First-principles data

crystal	space group	lab value	functional	remark	result
Sr2HfTiN4	C2/m, No. 12	-	PBEsol	-	mean distance from the Ti site to its 6 nearest neighbours 2.167 Å
BaSrBi2Sb2	Cm, No. 8	-	PET-OMAD-S (machine-learned potential)	-	shear modulus (Hill average) 13.01 GPa; Young's modulus (Hill average) 34.17 GPa
TaTi2C2Si	P-6m2, No. 187	-	WC	doubtful: it includes the strain energy of another functional's geometry	energy of formation -0.82 eV per atom
ZnS	P3m1, No. 156	ZnS (zincblende, F-43m): band gap = 3.54 eV (300 K, direct)	HSE06@PBE	-	calculated smallest direct gap 3.335 eV